Calculated properties

HSEsol+SOC predicts that the (110) surface of PtAuAgZn [P4mm] (8.1 Å film) (remark: doubtful) has a DOS within ~0.2 eV of E_F of 0.299 states/eV per atom.